When AuGaS2 (I-42d, no. 122) is calculated with r2SCAN, the threshold energy for strong absorption (10 per micrometer) is 2.160 eV, the 589 nm reflectivity is 28.08 % and the refractive index n (λ = 193 nm) is 2.466.

We ran PBEsol on YSc3BN5 (Imm2, no. 44) and found that its threshold energy for strong absorption (10 per micrometer) is 1.560 eV, its 589 nm reflectivity is 36.95 %, its refractive index n (λ = 589 nm) is 3.632, its 589 nm extinction coefficient is 1.259, its refractive index n (λ = 193 nm) is 2.242 and its 193 nm extinction coefficient is 1.681.

When Ca2HgO2I2 (C2/m) is calculated with LAK, the threshold energy for strong absorption (10 per micrometer) is 3.657 eV, the 589 nm reflectivity is 14.22 %, the refractive index n (λ = 589 nm) is 2.211, the 589 nm extinction coefficient is 0.000, the refractive index n (λ = 193 nm) is 2.199 and the 193 nm extinction coefficient is 1.996.

When Zn2Cd6S7Se (P3m1) is calculated with HSE06, the threshold energy for strong absorption (10 per micrometer) is 3.630 eV, the 589 nm reflectivity is 17.79 %, the refractive index n (λ = 589 nm) is 2.457, the 589 nm extinction coefficient is 0.071, the refractive index n (λ = 193 nm) is 2.480 and the 193 nm extinction coefficient is 1.412.

When Sr4TaVN2O6 (Amm2, no. 38) is calculated with PBEsol, the threshold energy for strong absorption (10 per micrometer) is 2.408 eV, the 589 nm reflectivity is 24.03 %, the refractive index n (λ = 589 nm) is 2.895, the 589 nm extinction coefficient is 0.265, the refractive index n (λ = 193 nm) is 2.008 and the 193 nm extinction coefficient is 1.147.

When 2H-tungsten telluride (ε_[11-20] = -0.75%, uniaxial) is calculated with rev-vdW-DF2 (remark: doubtful), the threshold energy for strong absorption (10 per micrometer) is 1.369 eV.

When Mg2Ti2Ir2InAl (P-4m2, no. 115) (biaxially strained by +1% in the (001) plane, cell otherwise fixed) is calculated with evGW0@r2SCAN, the threshold energy for strong absorption (10 per micrometer) is 1.698 eV, the 589 nm reflectivity is 56.71 %, the refractive index n (λ = 589 nm) is 6.180, the 589 nm extinction coefficient is 2.355, the refractive index n (λ = 193 nm) is 1.503 and the 193 nm extinction coefficient is 2.321.

When cubic antiperovskite Ca3GeO (Pm-3m, no. 221) (under 1 GPa) is calculated with LAK, the threshold energy for strong absorption (10 per micrometer) is 1.169 eV, the 589 nm reflectivity is 33.45 %, the refractive index n (λ = 589 nm) is 3.245, the 589 nm extinction coefficient is 1.218, the refractive index n (λ = 193 nm) is 1.147 and the 193 nm extinction coefficient is 1.490.

We ran PBEsol on bismuth oxyselenide (I4/mmm, no. 139) and found that its threshold energy for strong absorption (10 per micrometer) is 1.676 eV, its 589 nm reflectivity is 40.91 %, its refractive index n (λ = 589 nm) is 4.337, its 589 nm extinction coefficient is 0.935, its refractive index n (λ = 193 nm) is 1.133 and its 193 nm extinction coefficient is 1.794.

We ran HSE06+D3 on selenium(IV) oxide (Pmc21, no. 26) (biaxial ε_∥ = +2%, (010) plane) and found that its threshold energy for strong absorption (10 per micrometer) is 5.585 eV, its 589 nm reflectivity is 9.640 %, its refractive index n (λ = 589 nm) is 1.901, its 589 nm extinction coefficient is 0.000, its refractive index n (λ = 193 nm) is 2.380 and its 193 nm extinction coefficient is 0.870. Experimentally, unstrained SeO2 (P42/mbc) has a refractive index of 1.76 (at 589 nm).

We ran PBEsol on Pb2ZnSn3S6 (C2/m, no. 12) and found that its threshold energy for strong absorption (10 per micrometer) is 1.143 eV, its 589 nm reflectivity is 48.45 %, its refractive index n (λ = 589 nm) is 4.724, its 589 nm extinction coefficient is 1.972, its refractive index n (λ = 193 nm) is 1.079 and its 193 nm extinction coefficient is 1.860.

When zinc(II) oxide (P3m1, no. 156) (uniaxially strained by +2.4% along [11-20], zero transverse strain) is calculated with PBEsol, the threshold energy for strong absorption (10 per micrometer) is 2.470 eV, the 589 nm reflectivity is 14.08 %, the refractive index n (λ = 589 nm) is 2.095, the 589 nm extinction coefficient is 0.418, the refractive index n (λ = 193 nm) is 2.031 and the 193 nm extinction coefficient is 0.638. In experiments on unstrained ZnO (zincite, P63mc), the refractive index is 2.013 (at 589 nm).

When Li2CdSiS2Se2 (Pc, no. 7) is calculated with PBEsol, the threshold energy for strong absorption (10 per micrometer) is 3.141 eV, the 589 nm reflectivity is 20.82 %, the refractive index n (λ = 589 nm) is 2.679, the 589 nm extinction coefficient is 0.016, the refractive index n (λ = 193 nm) is 2.477 and the 193 nm extinction coefficient is 1.470.

We ran HSE06 on Cu2AlBS4 (C2, no. 5) and found that its threshold energy for strong absorption (10 per micrometer) is 4.167 eV, its 589 nm reflectivity is 18.46 %, its refractive index n (λ = 589 nm) is 2.506, its 589 nm extinction coefficient is 0.000, its refractive index n (λ = 193 nm) is 2.512 and its 193 nm extinction coefficient is 1.345.

We ran PBEsol on LiCa2AgCl6 (R3, no. 146) (under 1.5 GPa) and found that its threshold energy for strong absorption (10 per micrometer) is 4.975 eV, its 589 nm reflectivity is 10.33 %, its refractive index n (λ = 589 nm) is 1.947, its 589 nm extinction coefficient is 0.000, its refractive index n (λ = 193 nm) is 2.500 and its 193 nm extinction coefficient is 0.729.

When anorpiment (diarsenic trisulfide) (P-1, no. 2) is calculated with r2SCAN+D3(BJ), the threshold energy for strong absorption (10 per micrometer) is 2.779 eV, the 589 nm reflectivity is 25.02 %, the refractive index n (λ = 589 nm) is 3.002, the 589 nm extinction coefficient is 0.001, the refractive index n (λ = 193 nm) is 1.923 and the 193 nm extinction coefficient is 1.893. As measured, As2S3 (amorphous) has a refractive index of 2.4 (fiber glass).

We ran evGW@r2SCAN on LiSbS2 (Pnma) and found that its threshold energy for strong absorption (10 per micrometer) is 3.254 eV, its 589 nm reflectivity is 23.34 %, its refractive index n (λ = 589 nm) is 2.869, its 589 nm extinction coefficient is 0.000, its refractive index n (λ = 193 nm) is 1.837 and its 193 nm extinction coefficient is 2.268.

When Bi2S3 (P21/m) (on the lattice of Bi2Se3) is calculated with PBEsol0, the threshold energy for strong absorption (10 per micrometer) is 3.060 eV, the 589 nm reflectivity is 27.26 %, the refractive index n (λ = 589 nm) is 3.185, the 589 nm extinction coefficient is 0.000, the refractive index n (λ = 193 nm) is 0.974 and the 193 nm extinction coefficient is 2.132.

When Li2CuSbS4 (Pc, no. 7) is calculated with r2SCAN, the threshold energy for strong absorption (10 per micrometer) is 1.723 eV, the 589 nm reflectivity is 23.40 %, the refractive index n (λ = 589 nm) is 2.340, the 589 nm extinction coefficient is 1.031, the refractive index n (λ = 193 nm) is 2.394 and the 193 nm extinction coefficient is 1.808.

We ran PBEsol on HfV2WO10 (P4, no. 75) (under 7.5 GPa) and found that its threshold energy for strong absorption (10 per micrometer) is 3.138 eV, its 589 nm reflectivity is 21.50 %, its refractive index n (λ = 589 nm) is 2.721, its 589 nm extinction coefficient is 0.139, its refractive index n (λ = 193 nm) is 1.840 and its 193 nm extinction coefficient is 1.324.

We ran HSE06 on Mg2ZrTiO6 (R3, no. 146) (biaxial ε_∥ = +2%, (11-20) plane) and found that its threshold energy for strong absorption (10 per micrometer) is 5.399 eV, its 589 nm reflectivity is 11.68 %, its refractive index n (λ = 589 nm) is 2.038, its 589 nm extinction coefficient is 0.000, its refractive index n (λ = 193 nm) is 2.175 and its 193 nm extinction coefficient is 0.857.

We ran GW (G₀W₀@r2SCAN) on SrCaS4 (P4/nbm) and found that its threshold energy for strong absorption (10 per micrometer) is 4.365 eV, its 589 nm reflectivity is 15.42 %, its refractive index n (λ = 589 nm) is 2.293, its 589 nm extinction coefficient is 0.000, its refractive index n (λ = 193 nm) is 3.398 and its 193 nm extinction coefficient is 1.957.

We ran PBEsol on tetragonal WO3 (P4/ncc) (+0.75% uniaxial strain along [001]) and found that its threshold energy for strong absorption (10 per micrometer) is 1.923 eV, its refractive index n (λ = 589 nm) is 3.093, its refractive index n (λ = 193 nm) is 1.257 and its 193 nm extinction coefficient is 1.031. When unstrained WO3 (P21/c) is measured, the refractive index is 2.5 (single crystal, 298 K, mean of principal indices, modified Chaulnes method).

We ran r2SCAN on Lu3FeO6 (Cmc21) (on the lattice of La3FeO6) (remark: doubtful: a control may not isolate what it is meant to, or may not be quite as described) and found that its threshold energy for strong absorption (10 per micrometer) is 3.426 eV.

When Sn2Pt2S3Se5 (Pm, no. 6) is calculated with r2SCAN+rVV10, the threshold energy for strong absorption (10 per micrometer) is 1.619 eV, the 589 nm reflectivity is 45.59 %, the refractive index n (λ = 589 nm) is 4.156, the 589 nm extinction coefficient is 1.992, the refractive index n (λ = 193 nm) is 2.397 and the 193 nm extinction coefficient is 2.015.

We ran r2SCAN on orthorhombic ZnSiN2 (Pna21) (+3.6% shear strain between [100] and [010]) and found that its threshold energy for strong absorption (10 per micrometer) is 5.327 eV, its 589 nm reflectivity is 14.23 %, its refractive index n (λ = 589 nm) is 2.212, its 589 nm extinction coefficient is 0.000, its refractive index n (λ = 193 nm) is 2.880 and its 193 nm extinction coefficient is 0.864. In experiments on ZnSiN2 (Pna21), the refractive index is 2.205 (film, at 676.4 nm, along c, TE max guided mode, assumed to be n_z).

When BeCu2F4 (I-42m, no. 121) is calculated with r2SCAN, the threshold energy for strong absorption (10 per micrometer) is 3.328 eV, the 589 nm reflectivity is 8.383 %, the refractive index n (λ = 589 nm) is 1.804, the 589 nm extinction coefficient is 0.120, the refractive index n (λ = 193 nm) is 1.553 and the 193 nm extinction coefficient is 0.359.

When SrCu2SiSe4 (I222, no. 23) is calculated with PBEsol, the threshold energy for strong absorption (10 per micrometer) is 1.992 eV, the 589 nm reflectivity is 33.38 %, the refractive index n (λ = 589 nm) is 3.616, the 589 nm extinction coefficient is 0.637, the refractive index n (λ = 193 nm) is 1.826 and the 193 nm extinction coefficient is 2.269.

When Ag2AlGaGeO6 (C2) is calculated with r2SCAN, the threshold energy for strong absorption (10 per micrometer) is 4.335 eV, the 589 nm reflectivity is 11.98 %, the refractive index n (λ = 589 nm) is 2.059, the 589 nm extinction coefficient is 0.001, the refractive index n (λ = 193 nm) is 1.695 and the 193 nm extinction coefficient is 0.984.

When B8 barium monoxide (at the lattice parameters of RaO) is calculated with PBEsol, the threshold energy for strong absorption (10 per micrometer) is 3.586 eV, the 589 nm reflectivity is 15.83 %, the refractive index n (λ = 589 nm) is 2.321, the 589 nm extinction coefficient is 0.000, the refractive index n (λ = 193 nm) is 1.943 and the 193 nm extinction coefficient is 1.325. Measurements on unstrained BaO (rock-salt, Fm-3m) find a refractive index of 1.98 (at 589 nm).

When MgCdAgInS4 (Cm) (+3.6% shear strain between [001] and [010]) is calculated with r2SCAN, the threshold energy for strong absorption (10 per micrometer) is 3.256 eV, the 589 nm reflectivity is 18.18 %, the refractive index n (λ = 589 nm) is 2.473, the 589 nm extinction coefficient is 0.168, the refractive index n (λ = 193 nm) is 2.268 and the 193 nm extinction coefficient is 1.347.

We ran r2SCAN on CaNbVO6 (Cm, no. 8) (+4.5% [010]/[100] shear strain) and found that its threshold energy for strong absorption (10 per micrometer) is 3.063 eV, its refractive index n (λ = 589 nm) is 2.410, its 589 nm extinction coefficient is 0.000 and its refractive index n (λ = 193 nm) is 2.041.